{"formula": "orthorhombic Ag4 Ga2 La1", "sg": "Cmmm, No. 65", "xc": "DFT (r2SCAN)", "bare intraband plasma frequency ħω_p [eV]": 5.03, "minimum unscreened plasma energy over polarizations [eV]": 4.90, "lowest plasmon energy ħω_pl [eV]": 10.54, "quasi-static Q_LSPR (−ε1/ε2) at 633 nm": 0.43, "opaque-surface solar absorptance α_sol [%]": 35, "T_vis of a 10 nm film [%]": 30}
{"formula": "tetragonal Ge1 Ni2 Ti5", "sg": "I4/mcm, No. 140", "xc": "DFT (r2SCAN)", "bare intraband plasma frequency ħω_p [eV]": 2.17, "minimum unscreened plasma energy over polarizations [eV]": 1.82, "lowest plasmon energy ħω_pl [eV]": 16.84, "opaque-surface solar absorptance α_sol [%]": 42, "T_vis of a 10 nm film [%]": 24, "width of the hyperbolic frequency range [eV]": 0.00}
{"formula": "orthorhombic Cu6 Ga6 Zr1", "sg": "Immm, No. 71", "xc": "DFT (r2SCAN)", "bare intraband plasma frequency ħω_p [eV]": 5.14, "minimum unscreened plasma energy over polarizations [eV]": 5.05, "lowest plasmon energy ħω_pl [eV]": 15.26, "quasi-static Q_LSPR (−ε1/ε2) at 633 nm": 0.01, "opaque-surface solar absorptance α_sol [%]": 38, "T_vis of a 10 nm film [%]": 20}
{"formula": "orthorhombic Au6 Pd5 Zn1", "sg": "Cmmm, No. 65", "xc": "DFT (r2SCAN)", "bare intraband plasma frequency ħω_p [eV]": 5.94, "minimum unscreened plasma energy over polarizations [eV]": 5.18, "quasi-static Q_LSPR (−ε1/ε2) at 633 nm": 0.48, "opaque-surface solar absorptance α_sol [%]": 34, "T_vis of a 10 nm film [%]": 30, "width of the hyperbolic frequency range [eV]": 0.00}
{"formula": "triclinic Cu1 Ga3 Zn1", "sg": "P-1, No. 2", "xc": "DFT (r2SCAN)", "bare intraband plasma frequency ħω_p [eV]": 5.80, "minimum unscreened plasma energy over polarizations [eV]": 5.13, "lowest plasmon energy ħω_pl [eV]": 13.95, "opaque-surface solar absorptance α_sol [%]": 43, "T_vis of a 10 nm film [%]": 20, "width of the hyperbolic frequency range [eV]": 0.00}
{"formula": "orthorhombic Hf3 N1 Ta1", "sg": "Pmn2_1, No. 31", "xc": "DFT (r2SCAN)", "bare intraband plasma frequency ħω_p [eV]": 2.76, "minimum unscreened plasma energy over polarizations [eV]": 1.42, "lowest plasmon energy ħω_pl [eV]": 19.20, "opaque-surface solar absorptance α_sol [%]": 46, "T_vis of a 10 nm film [%]": 20, "width of the hyperbolic frequency range [eV]": 0.00}
{"formula": "YMg4Al2", "sg": "Cmmm", "xc": "DFT (r2SCAN)", "bare intraband plasma frequency ħω_p [eV]": 5.09, "minimum unscreened plasma energy over polarizations [eV]": 4.99, "lowest plasmon energy ħω_pl [eV]": 12.30, "quasi-static Q_LSPR (−ε1/ε2) at 633 nm": 0.51, "opaque-surface solar absorptance α_sol [%]": 32, "T_vis of a 10 nm film [%]": 17}
{"formula": "YPt2GeSi", "sg": "P4/nmm", "xc": "DFT (r2SCAN)", "bare intraband plasma frequency ħω_p [eV]": 4.91, "minimum unscreened plasma energy over polarizations [eV]": 4.05, "lowest plasmon energy ħω_pl [eV]": 18.11, "quasi-static Q_LSPR (−ε1/ε2) at 633 nm": 0.15, "opaque-surface solar absorptance α_sol [%]": 45, "T_vis of a 10 nm film [%]": 40}
{"formula": "orthorhombic Cu3 Sc2 Y3", "sg": "Immm, No. 71", "xc": "DFT (r2SCAN)", "bare intraband plasma frequency ħω_p [eV]": 3.41, "minimum unscreened plasma energy over polarizations [eV]": 2.64, "lowest plasmon energy ħω_pl [eV]": 12.19, "quasi-static Q_LSPR (−ε1/ε2) at 633 nm": 0.35, "opaque-surface solar absorptance α_sol [%]": 41, "T_vis of a 10 nm film [%]": 39}
{"formula": "LaPdAlGe2", "sg": "I-4m2", "xc": "DFT (r2SCAN)", "bare intraband plasma frequency ħω_p [eV]": 3.72, "minimum unscreened plasma energy over polarizations [eV]": 2.99, "lowest plasmon energy ħω_pl [eV]": 14.72, "opaque-surface solar absorptance α_sol [%]": 45, "T_vis of a 10 nm film [%]": 23, "width of the hyperbolic frequency range [eV]": 0.00}
{"formula": "cubic Cu1 Mg1 Ni4", "sg": "F-43m, No. 216", "xc": "DFT (r2SCAN)", "bare intraband plasma frequency ħω_p [eV]": 4.51, "lowest plasmon energy ħω_pl [eV]": 11.22, "quasi-static Q_LSPR (−ε1/ε2) at 633 nm": 0.58, "opaque-surface solar absorptance α_sol [%]": 32, "T_vis of a 10 nm film [%]": 28, "mean interband ε″ (800–2500 nm)": 51}
{"formula": "cubic Ag1 C1 Sc3", "sg": "Pm-3m, No. 221", "xc": "DFT (r2SCAN)", "bare intraband plasma frequency ħω_p [eV]": 2.81, "lowest plasmon energy ħω_pl [eV]": 12.89, "opaque-surface solar absorptance α_sol [%]": 55, "T_vis of a 10 nm film [%]": 23, "mean interband ε″ (800–2500 nm)": 12}
{"formula": "orthorhombic Ga4 Sc1 Y1", "sg": "Immm, No. 71", "xc": "DFT (r2SCAN)", "bare intraband plasma frequency ħω_p [eV]": 4.64, "minimum unscreened plasma energy over polarizations [eV]": 3.91, "lowest plasmon energy ħω_pl [eV]": 14.26, "opaque-surface solar absorptance α_sol [%]": 49, "T_vis of a 10 nm film [%]": 27, "width of the hyperbolic frequency range [eV]": 0.00}
{"formula": "cubic Rh1 Zn6", "sg": "Fm-3m, No. 225", "xc": "DFT (r2SCAN)", "bare intraband plasma frequency ħω_p [eV]": 4.57, "lowest plasmon energy ħω_pl [eV]": 12.93, "quasi-static Q_LSPR (−ε1/ε2) at 633 nm": 0.15, "opaque-surface solar absorptance α_sol [%]": 39, "T_vis of a 10 nm film [%]": 31, "mean interband ε″ (800–2500 nm)": 46}
{"formula": "tetragonal Au1 In4 Rh5", "sg": "P4/mmm, No. 123", "xc": "DFT (r2SCAN)", "bare intraband plasma frequency ħω_p [eV]": 3.91, "minimum unscreened plasma energy over polarizations [eV]": 3.45, "lowest plasmon energy ħω_pl [eV]": 12.02, "quasi-static Q_LSPR (−ε1/ε2) at 633 nm": 0.05, "opaque-surface solar absorptance α_sol [%]": 43, "T_vis of a 10 nm film [%]": 26}
{"formula": "hexagonal Pt3 Y5", "sg": "P6_3/mcm, No. 193", "xc": "DFT (r2SCAN)", "bare intraband plasma frequency ħω_p [eV]": 2.50, "minimum unscreened plasma energy over polarizations [eV]": 2.02, "lowest plasmon energy ħω_pl [eV]": 11.50, "quasi-static Q_LSPR (−ε1/ε2) at 633 nm": 0.32, "opaque-surface solar absorptance α_sol [%]": 41, "T_vis of a 10 nm film [%]": 28}